- amorphous InGaZnO4 with a low mass density of 5.24 g cm⁻³, Zn atom (neighbours O at 1.95, 1.95, 2.01 and 2.01 Å; nearest metal Zn at 2.96 Å; 4.18 Å from the defect) at interstitial H (charge 0; as H on metal; nearest metals Zn at 1.8 Å, Ga at 3.1 Å, Zn at 3.2 Å, In at 3.2 Å and In at 3.3 Å): LAK on r2SCAN geometries (remark: a learned potential made the glass; this form is never the stable one in HSE06) s contribution to the local spin moment in the PAW sphere 0.001 electrons, p-projected spin density integrated over the atomic PAW sphere 0.006 electrons, d contribution to the atomic spin moment inside the PAW sphere 0.007 electrons